## TaN (tantalum nitride) [P-62m, No. 189], brittle cleavage parallel to the (10-11) crystallographic plane, ε structure, cut where adjacent planes are 0.53 Å apart, N outermost on both sides
r2SCAN results
density of broken bonds: 21.5 per nm²
longitudinal elastic stiffness along the plane's normal: 636 GPa

## Bi2O2Se [I4/mmm], cleavage on the (101) plane, anti-ThCr2Si2-type structure, cut between atomic planes 1.10 Å apart, with Bi outermost on both sides
r2SCAN results
density of broken bonds: 35.8 per nm²
longitudinal elastic stiffness along the plane's normal: 150 GPa

## Pd2Si (palladium silicide) [P-62m, No. 189], brittle cleavage parallel to the (10-10) crystallographic plane, Fe2P prototype, cleavage between planes spaced 1.49 Å, asymmetric terminations: Pd and Si on one surface, Pd only on the other
r2SCAN results
density of broken bonds: 44.1 per nm²
longitudinal elastic stiffness along the plane's normal: 255 GPa

## GaNi [Pm-3m, No. 221], brittle cleavage parallel to the (110) crystallographic plane, both surfaces Ni–Ga terminated, initial interplanar distance 2.03 Å at the cleavage plane
r2SCAN results
density of broken bonds: 68.3 per nm²
longitudinal elastic stiffness along the plane's normal: 282 GPa